Simulation summary

At the MS2 level, trigonal Nb3TiCN3 (space group #156) (-1.2% strain applied along the [11-20] axis) shows a near-Fermi-level density of states (DOS, window half-width ≈ 0.2 eV) of 0.414 states/eV per atom. At the HISS level, orthorhombic FeScC2 (space group #38) (ε_biax = +1.6% in the (001) plane, all other strains zero) shows a near-Fermi-level density of states (DOS, window half-width ≈ 0.2 eV) of 0.252 states/eV per atom, a spin polarization around the Fermi energy of -44.61 % and a largest single-site spin moment (m_max) of 2.156 μ_B. At the hybrid DFT (HSE06) level, cubic ZnLa3O (space group #221) shows a near-Fermi-level density of states (DOS, window half-width ≈ 0.2 eV) of 0.470 states/eV per atom. At the vdW-DF-cx level, trigonal Ru2PtCoSi5 (space group #156) (using the CoPtNi2Si5 cell parameters) shows a near-Fermi-level density of states (DOS, window half-width ≈ 0.2 eV) of 0.543 states/eV per atom. At the DFT (LDA) level, MnFeGe (space group Pmmn) (at 8 GPa) shows a near-Fermi-level density of states (DOS, window half-width ≈ 0.2 eV) of 0.721 states/eV per atom, a spin polarization around the Fermi energy of -27.65 % and a largest single-site spin moment (m_max) of 2.553 μ_B. According to mBEEF, famatinite-type Cu3AsSe4 (sheared by +5.4% between the [100] and [001] axes) has a near-Fermi-level density of states (DOS, window half-width ≈ 0.2 eV) of 0.249 states/eV per atom. According to rev-vdW-DF2, cubic TiP (space group #225) (using the ScP cell parameters) has a near-Fermi-level density of states (DOS, window half-width ≈ 0.2 eV) of 0.894 states/eV per atom and a ⟨vF⟩ of 4.049 10⁵ m/s. At the DFT (r2SCAN) level, hexagonal InZnCe (space group #194) shows a near-Fermi-level density of states (DOS, window half-width ≈ 0.2 eV) of 1.248 states/eV per atom, a spin polarization around the Fermi energy of 54.85 % and a largest single-site spin moment (m_max) of 1.105 μ_B. At the DFT-PBEsol level, tetragonal Au4Pt2Ca (space group #139) (+2.4% strain applied along the [110] axis) shows a near-Fermi-level density of states (DOS, window half-width ≈ 0.2 eV) of 0.409 states/eV per atom, a ΔE vs. the undeformed cell of 5.398 meV/atom and a uniaxial tensile stress (negative in compression) of 3.815 GPa. At the DFT-PBEsol level, oP10-FeB4 (ε_biax = +3% in the (001) plane, all other strains zero) shows a near-Fermi-level density of states (DOS, window half-width ≈ 0.2 eV) of 0.409 states/eV per atom, a ΔE vs. the undeformed cell of 28.20 meV/atom and a direction-averaged in-plane stress σip (positive for tension) of 20.27 GPa. At the hybrid DFT (HSE06) level, trigonal NbWTiC3 (space group #156) shows a near-Fermi-level density of states (DOS, window half-width ≈ 0.2 eV) of 0.260 states/eV per atom. According to WC, tetragonal Si5C3 (space group #115) (using the Ge5C3 cell parameters) has a near-Fermi-level density of states (DOS, window half-width ≈ 0.2 eV) of 0.256 states/eV per atom. According to r2SCAN+SOC, trigonal CTi2 (space group #164) has a near-Fermi-level density of states (DOS, window half-width ≈ 0.2 eV) of 0.709 states/eV per atom. At the DFT (r2SCAN) level, tetragonal V2Ti3C3N2 (space group #139) shows a near-Fermi-level density of states (DOS, window half-width ≈ 0.2 eV) of 0.431 states/eV per atom. According to DFT-PBEsol, Nb7Ge (space group I4/mmm) (-3% uniaxial strain along [110]) has a near-Fermi-level density of states (DOS, window half-width ≈ 0.2 eV) of 1.103 states/eV per atom, a ΔE vs. the undeformed cell of 5.646 meV/atom and a uniaxial tensile stress (negative in compression) of -3.138 GPa. According to r2SCAN-L, sudovikovite (PtSe2) (sheared by +3.38% between the [1-100] and [11-20] axes) has a near-Fermi-level density of states (DOS, window half-width ≈ 0.2 eV) of 0.167 states/eV per atom and a ⟨vF⟩ of 3.321 10⁵ m/s. According to DFT (r2SCAN), orthorhombic Ge2Sn7C (space group #44) has a near-Fermi-level density of states (DOS, window half-width ≈ 0.2 eV) of 0.225 states/eV per atom. At the DFT (r2SCAN) level, tetragonal CuPdTi4 (space group #123) shows a near-Fermi-level density of states (DOS, window half-width ≈ 0.2 eV) of 0.548 states/eV per atom. According to OFR2, orthorhombic ZnAl5Y4 (space group #38) (-0.5% strain applied along the [100] axis) has a near-Fermi-level density of states (DOS, window half-width ≈ 0.2 eV) of 0.768 states/eV per atom. At the hybrid DFT (HSE06) level, tetragonal RhFeTi4 (space group #123) shows a near-Fermi-level density of states (DOS, window half-width ≈ 0.2 eV) of 0.490 states/eV per atom. At the DFT-PBEsol level, orthorhombic PtNb8 (space group #69) shows a near-Fermi-level density of states (DOS, window half-width ≈ 0.2 eV) of 0.784 states/eV per atom, a Hill shear modulus of 71.99 GPa, a modulus of elasticity (Hill average) of 192.9 GPa, a Poisson's ratio (Hill) of 0.340, a longitudinal acoustic velocity (polycrystalline average) of 5.422 km s⁻¹ and a polycrystalline transverse sound velocity of 2.670 km s⁻¹. According to DFT-PBEsol, orthorhombic In3BP4 (space group #44) (-1.2% equibiaxial strain in (001)) has a near-Fermi-level density of states (DOS, window half-width ≈ 0.2 eV) of 0.123 states/eV per atom, a ΔE vs. the undeformed cell of 1.741 meV/atom and a direction-averaged in-plane stress σip (positive for tension) of -0.844 GPa. At the DFT (r2SCAN) level, ZrTaW2C4 (space group C2/m) (at 3 GPa) shows a near-Fermi-level density of states (DOS, window half-width ≈ 0.2 eV) of 0.214 states/eV per atom. According to DFT (r2SCAN), cubic AgPt (space group #221) has a near-Fermi-level density of states (DOS, window half-width ≈ 0.2 eV) of 1.096 states/eV per atom and a ⟨vF⟩ of 3.265 10⁵ m/s.